We ran r²SCAN+rVV10 with HSE06 band edges on a fluorine substitutional on sulfur in Cd$_{5}$SeS$_{4}$ (R3m) (Wyckoff site 3a, (x, y, z) = (0, 0, 0.25), atomic chemical potentials minimizing the defect formation energy) (remark: further charges may be stable) and found that its defect formation energy with E$_{F}$ halfway between the VBM and CBM is 0.63 eV.

When a hydrogen interstitial defect in langasite-type NbAl$_{3}$Ca$_{3}$Si$_{2}$O$_{14}$ (in the growth limit that most favours this defect) is calculated with r²SCAN with HSE06 band edges, the defect formation energy with E$_{F}$ halfway between the VBM and CBM is 0.37 eV.